DFT results

## hexagonal Ni4Si2Zr3(10-10) slab (space group P-62m), 16.3 Å film
HSE06 results
theoretical band gap: 0.00 eV

## orthorhombic SeZn(010) slab (space group Pmmn), 12.3 Å film
r2SCAN results
electron affinity: 3.69 eV
measured: SeZn (F-43m): electron affinity = 4.09 eV (approximate value)

## B2O3-II, phosphorus on the oxygen site (3-fold site), 1 in 18
r2SCAN+D3(BJ)-ATM results
total spin moment per cell: 1 μB
largest local spin magnetic moment μ_spin: 0.318 μB

## Cd2ZnS3 (space group Cm)
r2SCAN results
E_onset (α = 10 μm⁻¹): 3.411 eV
reflectance at 589 nm: 19.83 %
RI at 589 nm: 2.582
Im(ñ) at 589 nm: 0.229
RI at 193 nm: 2.453
Im(ñ) at 193 nm: 1.843

## orthorhombic Ba5BiGe2 (space group Fmmm), aluminum on the germanium site, 1 in 8
HSE06 results
substitution energy E_sub: 1.25 eV

## Mn2Fe5Ni3 (space group P2/m), neutral Ni vacancy (next to 8 Fe and 4 Ni), 40-atom cell
r2SCAN results
density of states within about 0.4 eV of the Fermi energy: 0.658 states/eV per atom
electron spin polarization in an energy window around EF: -53.67 %
total spin moment per cell: 93.9 μB
largest local spin magnetic moment μ_spin: 3.530 μB

## trigonal AuInY (space group P31m)
r2SCAN+SOC results
density of states within about 0.4 eV of the Fermi energy: 0.386 states/eV per atom

## rhombohedral Cl6Na2SnSr (space group R3), potassium on the sodium site (site 1 of 2), 1 in 8
SevenNet-0 (machine-learned potential) results
substitution energy E_sub: -0.24 eV